First-principles data

| formula | space group | case | method | remark | result |
|---|---|---|---|---|---|
| rhombohedral CdHg3Zn3Te7 (cadmium mercury zinc telluride) | No. 160 | - | Stillinger-Weber (force field) | - | incompressibility 48 GPa |
| hexagonal W2NbS6 (tungsten niobium sulfide) | No. 187 | - | r²SCAN+D3(BJ) | - | calculated electronic band gap 0.00 eV |
| rhombohedral Hg2Cd3S3Te2 | No. 160 | - | HSE06 | - | calculated electronic band gap 0.00 eV |
| rhombohedral Ga5Al2P4Sb3 | No. 160 | biaxially strained by +2.4% in the (10-10) plane | r²SCAN | - | strain perpendicular to the (10-10) plane -1.373 % |
| orthorhombic V-Rh-Co-Ni compound VRhCoNi | No. 47 | fixed VRhCoPt cell | PBEsol+SOC | doubtful | calculated electronic band gap 0.00 eV |
| Co2AgCuAl6 | P3m1 | at 6 GPa | r²SCAN-L | - | average volume per atom 14.0 Å3/atom |
| Hf2Pd3Au4 | C2/m | - | LDA | - | density of electronic states g(E) within roughly 0.2 eV on either side of the Fermi level 0.325 states/eV per atom |
| monoclinic Rb4CuAgP2 (rubidium copper silver phosphide) | No. 12 | C2/m-type order, 33% pairs of dissimilar atoms | HSE06 | - | average volume per atom 31.0 Å3/atom |